## 4-fold vacancy in polar HfO$_{2}$ (Δμ(O) = −2 eV)
VASP (PBEsol, Makov-Payne) results
structural relaxation energy associated with the first electron: 1.15 eV
E$_{opt}$ of the first trapped electron: 3.09 eV
defect correlation energy U: 0.190 eV
E$_{b}$: 0.000 eV